Task: estimate the r²SCAN result for ordered In0.5Ga0.5As0.5Sb0.5(010) in Cm (slab thickness = 8.6 Å).
Answer: calculated E_g 1.16 eV

Q: What does GGA-PBEsol give for chalcopyrite ZnGeSb2?
A: The calculated E_g is 0.00 eV.

Task: estimate the HSE result for the (100) surface of Mg2Zn3S5 in Imm2 (3.9 Å film).
Answer: calculated E_g 4.25 eV

Q: What does HISS give for a film with its surfaces parallel to the (100) planes of CuNb2O6 (roughly 11 angstroms thick, using the ordered phase's crystallographic axes, outermost oxygen atoms replaced by selenium)?
A: The calculated E_g is 0.00 eV.

Q: What does HSE give for ordered AlTa0.5Nb0.5O4 in P2?
A: The calculated E_g is 4.86 eV.

Task: estimate the r²SCAN result for HfNb5Pd4Al6 in Amm2.
Answer: calculated E_g 0.00 eV

Q: What does HSE give for SrCo4Ge6(001) in I-42m (slab thickness = 12.8 Å)?
A: The calculated E_g is 0.00 eV.

Task: estimate the HSE03 result for Sr6LiMgIn4 in C2/m.
Answer: calculated E_g 0.00 eV

Task: estimate the r2SCAN+D3(BJ) result for Ca3Ag2Zn7 in R-3m.
Answer: calculated E_g 0.00 eV

Q: What does GGA-PBEsol give for a film with its surfaces parallel to the (11-20) planes of LaIrAs2 (roughly 10 angstroms thick, using the ordered phase's crystallographic axes, outermost lanthanum atoms replaced by praseodymium)?
A: The calculated E_g is 0.00 eV.

Task: estimate the HSE result for MoCo2Ni in Fmmm.
Answer: calculated E_g 0.00 eV

Q: What does TM give for PtTeSe4 in P-1 (remark: doubtful: so small a gap may close between the k-points)?
A: The calculated E_g is 0.03 eV.